Q: What does r2SCAN meta-GGA give for the zirconium-aluminum pair (Zr_La–Al_La) in hexagonal lanthanum oxide (charge -1, C1 symmetry, local vibrational mode: the 4th highest of 4 found about its light atoms, mainly a stretch of O-Al)?
A: The mode kinetic energy fraction on O at 1.82 Å from the defect's Al is 0.41, the mode kinetic energy fraction on the defect Al is 0.34, the mode kinetic energy fraction on O at 1.77 Å from the defect's Al is 0.03, the mode kinetic energy fraction on O at 1.79 Å from the defect's Al is 0.03, the mode kinetic energy fraction on O at 1.78 Å from the defect's Al is 0.02 and the inclination to the c axis of the motion of the aluminum atom in the defect is 2 degrees.